At the DFT-r2SCAN level, hexagonal Si in #194 (hexagonal-diamond structure, in shear on (10-10) along [-12-10], other stresses relaxed) shows a shortest Si–Si bond length at peak stress among bonds present in the unstrained crystal of 2.3 angstrom and a d_max(Si–Si) at peak stress over the neighbour pairs of the undeformed lattice of 2.42 angstrom.